DFT results

| Crystal | Space group | Method | Remark | Formation energy [eV/atom] |
|---|---|---|---|---|
| lanthanum bismuth indium oxide (LaBiIn2O6) | Imm2, no. 44 | WC | doubtful: it includes the strain energy of another functional's geometry | -1.94 |
| strontium gold telluride (SrAu2Te2) | I4/mmm, no. 139 | PET-OMAD-S (machine-learned potential) | - | -0.51 |
| calcium scandium bismuth oxide (Ca2ScBiO6) | R-3, no. 148 | MACE-MPA-0+D3(BJ) (machine-learned potential) | - | -2.68 |
| Sn2SSeTe2 | C2, no. 5 | DFT-PBEsol | - | -0.18 |
| ZrNiGeSi | Pmn21, no. 31 | AM05 | - | -0.63 |
| AlTaPt2 | Pmm2 | DFT (LDA) | doubtful: it includes the strain energy of another functional's geometry | -0.72 |
| Zr2GeC | R-3m, no. 166 | DFT-HSE06 | doubtful: it includes the strain energy of another functional's geometry | -0.88 |
| Ti5Cu intermetallic | Cmmm, no. 65 | DFT-r2SCAN | - | 0.04 |
| LaOsSi3 | I4mm | optB86b-vdW | - | -0.65 |
| yttrium titanium germanide (YTi2Ge2) | I4/mmm, no. 139 | DFT-PBEsol | - | -0.74 |
| lanthanum titanium oxide (La6Ti3O2) | I4/mmm, no. 139 | MACE-MPA-0 (machine-learned potential) | - | -0.61 |
| Pt4Se3S | I-42m, no. 121 | r2SCAN+rVV10 | doubtful: it includes the strain energy of another functional's geometry | -0.38 |
| zinc tin fluoride (ZnSnF6) | P312, no. 149 | DFT-PBEsol | - | -2.41 |
| In3B4P4As3 | R3m, no. 160 | DFT-HSE06 | - | -0.08 |
| MgPb2S2Se | I4/mmm, no. 139 | DFT-HSE06 | - | -0.82 |
| CsNaAsH | P3m1, no. 156 | DFT-r2SCAN | - | -0.47 |
| Ag3BiTe4 | I4/mmm | DFT-r2SCAN | - | -0.05 |
| RuNiZnGa intermetallic | F-43m, no. 216 | DFT-PBEsol | - | -0.27 |
| TlSe-type KInS2 | - | AM05 | - | -0.87 |
| Ti2NbGe2Si4 | C222, no. 21 | DFT-r2SCAN | - | -0.46 |
| strontium yttrium silver selenide (SrYAgSe3) | Cmcm, no. 63 | MACE-MPA-0 (machine-learned potential) | - | -1.52 |
| La4Al4SeS | C2/m, no. 12 | r2SCAN+rVV10 | - | -1.27 |
| silver tantalum sulfide (AgTaS3) | Cmcm, no. 63 | BLYP | doubtful: it includes the strain energy of another functional's geometry | -0.65 |
| Na2LiBi | P63/mmc | DFT-HSE06 | - | -0.52 |